First-principles data

compound  case  theory  remark  core-level Al 2p3/2 binding energy (from the vacuum level of the adsorbate-free surface, calibrated to one measured line) [eV]
bare α-Al2O3(0001)  surface Al atom (bonded to 3 O, and to Cl of the adsorbate; 0.3 Å above the adsorbate-free surface's top heavy atom) beside intact adsorbed MoOCl4, coverage 0.73 per nm²  HSE06 ΔSCF on r²SCAN+rVV10 geometries  its lab check passed, but had no case like this; partly dissociated, with a bond stretched by over 18%; its calibration, in a metal, may not carry over; a bond of the surface opens  78.72